Calculated properties

[DFT (r2SCAN)] Cs3(B12H12)I (R-3m, #166): NN B–H separation = 1.20 Å, NN Cs–H separation = 3.18 Å, NN H–I separation = 3.66 Å
[DFT (r2SCAN)] AcPdSbH (P3m1, #156): NN Pd–H separation = 1.73 Å, NN Ac–H separation = 2.71 Å, NN Pd–Sb separation = 2.71 Å
[DFT (r2SCAN)] Ni7GaSb2As2 (I4/mmm): NN Ni–As separation = 2.30 Å, NN Ni–Ga separation = 2.51 Å, shortest Ni–Ni bond length = 2.51 Å, NN Ni–Sb separation = 2.58 Å
[r²SCAN+rVV10] ReClF3 (P-1, #2): NN Re–F separation = 1.85 Å, NN Re–Cl separation = 2.20 Å
[DFT (r2SCAN)] ZrV2 (P63/mmc, #194): shortest V–V bond length = 2.60 Å, NN Zr–V separation = 3.06 Å
[DFT (r2SCAN)] Ba2Mg4Zn3Ga (P-4m2, #115): NN Mg–Zn separation = 2.78 Å, NN Mg–Ga separation = 2.80 Å, NN Ba–Zn separation = 3.57 Å
[r²SCAN+rVV10] PO2F (P212121): NN P–O separation = 1.44 Å, NN P–F separation = 1.52 Å
[DFT (r2SCAN)] ScMg3Cu8 (R3m, #160): shortest Cu–Cu bond length = 2.46 Å, NN Mg–Cu separation = 2.86 Å, NN Sc–Cu separation = 2.88 Å
[r²SCAN+U] Nd2NiMnO6 double perovskite: NN Mn–O separation = 1.91 Å, NN Ni–O separation = 2.03 Å, NN Nd–O separation = 2.36 Å
[DFT (r2SCAN)] Cr2MnGeN (I4/mcm, #140): NN Cr–N separation = 1.97 Å, NN Mn–N separation = 2.07 Å, NN Cr–Ge separation = 2.49 Å
[DFT (r2SCAN)] Ag5Te4 (P-1): NN Ag–Te separation = 2.78 Å
[r²SCAN+rVV10] CsCuIBr6 (P1, #1): NN Cu–Br separation = 2.31 Å, NN I–Br separation = 2.62 Å, NN Cs–Br separation = 3.59 Å
[DFT (r2SCAN)] Mg5In6Sn (Immm, #71): NN Mg–In separation = 3.11 Å, NN Mg–Sn separation = 3.15 Å
[r²SCAN+rVV10] NaScPuCl6 (P-31c, #163): NN Sc–Cl separation = 2.53 Å, NN Na–Cl separation = 2.79 Å, NN Pu–Cl separation = 2.79 Å
[r²SCAN+rVV10] CsLi2OsCl8 (P-1, #2): NN Li–Cl separation = 2.25 Å, NN Os–Cl separation = 2.28 Å, NN Cs–Cl separation = 3.55 Å
[r²SCAN+rVV10] TeSeO4 (Pmmn, #59): NN Se–O separation = 1.70 Å, NN Te–O separation = 1.87 Å
[DFT (r2SCAN)] Ag13Sb2 (P-1, #2): shortest Ag–Ag bond length = 2.85 Å, NN Ag–Sb separation = 2.93 Å
[r²SCAN+U+rVV10] KTl3Mn2Cl9 (P-3m1): NN Mn–Cl separation = 2.36 Å, NN K–Cl separation = 3.01 Å, NN Tl–Cl separation = 3.28 Å
[r²SCAN+U] NiTi3V2(PO4)6 (R3, #146): NN P–O separation = 1.48 Å, NN Ti–O separation = 1.87 Å, NN Ni–O separation = 1.98 Å, NN V–O separation = 2.15 Å
[DFT (r2SCAN)] Sc2AgAl3 (P-6m2, #187): NN Ag–Al separation = 2.60 Å, shortest Al–Al bond length = 2.60 Å, NN Sc–Ag separation = 3.04 Å
[DFT (r2SCAN)] ScZrP2 (R-3m, #166): NN Sc–P separation = 2.64 Å, NN Zr–P separation = 2.65 Å
[DFT (r2SCAN)] Au4BiSb (F-43m, #216): shortest Au–Au bond length = 2.82 Å, NN Au–Bi separation = 3.31 Å, NN Au–Sb separation = 3.31 Å
[DFT (r2SCAN)] Sc3Zr2 (C2/c): NN Sc–Zr separation = 3.15 Å, shortest Sc–Sc bond length = 3.16 Å
[r²SCAN+U] Li2HgPuCl8 (P2/m, #10): NN Hg–Cl separation = 2.43 Å, NN Pu–Cl separation = 2.57 Å, NN Li–Cl separation = 2.61 Å
[DFT (r2SCAN)] AgIn3Sn2S8 (R3m, #160): NN Ag–S separation = 2.52 Å, NN Sn–S separation = 2.55 Å, NN In–S separation = 2.63 Å
[DFT (r2SCAN)] MgCrFe2B4 (Pmmm, #47): shortest B–B bond length = 1.75 Å, NN Fe–B separation = 2.08 Å, NN Cr–B separation = 2.24 Å, NN Mg–B separation = 2.47 Å
[DFT (r2SCAN)] AgAlSnSe4 (Imma, #74): NN Ag–Se separation = 2.57 Å, NN Al–Se separation = 2.59 Å, NN Sn–Se separation = 2.71 Å
[DFT (r2SCAN)] Ce4PuO10 (I4/mmm, #139): NN Pu–O separation = 2.34 Å, NN Ce–O separation = 2.35 Å
[DFT (r2SCAN)] TmFe6Sn6 (P6/mmm, #191): shortest Fe–Fe bond length = 2.70 Å, NN Fe–Sn separation = 2.70 Å, NN Tm–Sn separation = 3.00 Å
[r²SCAN+rVV10] SrCa8As6 (R-3): NN Ca–As separation = 2.86 Å, NN Sr–As separation = 3.27 Å
[DFT (r2SCAN)] NaCrNpO6 (C2/c, #15): NN Cr–O separation = 1.77 Å, NN Np–O separation = 1.94 Å, NN Na–O separation = 2.38 Å
[DFT (r2SCAN)] Li4YOsO6 (C2, #5): NN Os–O separation = 1.97 Å, NN Li–O separation = 1.98 Å, NN Y–O separation = 2.23 Å